Simulation summary

| Compound | Case | Method | Remark | Result |
|---|---|---|---|---|
| a-InGaZnO (In:Ga:Zn = 5:1:6) | Zn atom (bonded to 5 O; 3.81 Å from the defect) at an O vacancy holding one H (charge +1; as H on metal; the missing O was bonded to 3 In; nearest metals In at 2.1 Å, In at 2.3 Å, In at 2.5 Å, Zn at 3.4 Å and In at 3.5 Å) | r²SCAN | such values missed their lab check; a learned potential made the glass | quadrupole coupling C_Q of ⁶⁷Zn -24.1 MHz; field-gradient asymmetry η 0.82 |
| amorphous GaZnO_x (Ga/Zn = 1/5) | Zn atom (bonded to 4 O at 1.94 to 2.13 Å) (the lower in coupling of 2 such), defect-free, quenched sample 3 | LAK on r2SCAN geometries | such values missed their lab check; a learned potential made the glass | quadrupole coupling C_Q of ⁶⁷Zn 29.0 MHz |
| amorphous In-Zn oxide (In:Zn = 1:5) | Zn atom (bonded to 4 O; 3.56 Å from the defect) at an O vacancy holding one H (charge +1; as H on metal; the missing O was bonded to 2 In and 2 Zn; nearest metals Zn at 1.9 Å, In at 2.2 Å, In at 2.4 Å, Zn at 2.7 Å and Zn at 3.6 Å) | r²SCAN | such values missed their lab check; a learned potential made the glass | quadrupole coupling C_Q of ⁶⁷Zn 13.6 MHz; field-gradient asymmetry η 0.41 |
| amorphous GaZnO_x (Ga/Zn = 1/2) | Zn atom (bonded to 4 O; 3.29 Å from the defect) at an O vacancy holding one H (charge +1; as H on metal; the missing O was bonded to 3 Ga; nearest metals Ga at 1.8 Å, Ga at 1.9 Å, Ga at 2.5 Å, Zn at 3.4 Å and Zn at 3.6 Å) | r²SCAN | such values missed their lab check; a learned potential made the glass; includes a lasting rearrangement of the glass | quadrupole coupling C_Q of ⁶⁷Zn -16.5 MHz; field-gradient asymmetry η 0.55 |
| amorphous GaZnO_x (Ga/Zn = 2/1) | Zn atom (bonded to 5 O; 3.62 Å from the defect) at an O vacancy holding one H (charge -1; as H on metal; the missing O was bonded to 2 Ga and 1 Zn; nearest metals Ga at 1.4 Å, Zn at 1.8 Å, Ga at 2.2 Å, Ga at 3.1 Å and Ga at 3.2 Å) | r²SCAN | such values missed their lab check; a learned potential made the glass; metals trap two of the electrons; the sign means little, as η is near 1 | quadrupole coupling C_Q of ⁶⁷Zn -17.7 MHz; field-gradient asymmetry η 0.90 |
| amorphous In-Zn oxide (In:Zn = 1:2) | Zn atom (bonded to 4 O; 1.99 Å from the defect) at an O vacancy (charge +2; the missing O was bonded to 2 In and 2 Zn; nearest metals Zn at 1.9 Å, In at 1.9 Å, Zn at 2.0 Å, In at 2.5 Å and Zn at 3.0 Å) | LAK on r2SCAN geometries | such values missed their lab check; a learned potential made the glass | quadrupole coupling C_Q of ⁶⁷Zn 22.0 MHz |
| amorphous GaZnO_x (Ga/Zn = 1/1) | Zn atom (bonded to 4 O; 2.99 Å from the defect) at an O vacancy (charge 0; the missing O was bonded to 2 Ga and 1 Zn; nearest metals Zn at 1.5 Å, Ga at 1.6 Å, Ga at 2.5 Å, Zn at 3.0 Å and Ga at 3.3 Å) | LAK on r2SCAN geometries | such values missed their lab check; a learned potential made the glass | quadrupole coupling C_Q of ⁶⁷Zn 39.6 MHz |
| InGaZnO4 (amorphous, low density, 4.75 g/cm³) | Zn atom (neighbours O at 1.93, 1.96, 2.08 and 2.14 Å; nearest metal In at 3.08 Å; 1.91 Å from the defect) at an O vacancy (charge +2; the missing O was bonded to 1 In, 1 Ga and 2 Zn; nearest metals Zn at 1.9 Å, Ga at 2.2 Å, In at 2.6 Å, Zn at 2.7 Å and Zn at 3.0 Å) | HSE06 on r2SCAN geometries | such values missed their lab check; a learned potential made the glass; includes a lasting rearrangement of the glass | quadrupole coupling C_Q of ⁶⁷Zn -26.7 MHz; field-gradient asymmetry η 0.39 |
| amorphous InZnO_x (In/Zn = 1/3) | Zn atom (bonded to 5 O; to 4 O without the defect; 3.92 Å from the defect) at an O vacancy with one H 2.4 Å away (charge -1; as H on metal; the missing O was bonded to 1 In and 3 Zn; the metals nearest to the vacant site are In at 1.7 Å, Zn at 1.8 Å, Zn at 2.0 Å, Zn at 2.3 Å and In at 3.3 Å) | LAK on r2SCAN geometries | such values missed their lab check; a learned potential made the glass; it may ionize in a larger cell; metals trap two of the electrons, and in HSE06 such forms are almost never as stable as charge +1 | quadrupole coupling C_Q of ⁶⁷Zn -21.6 MHz |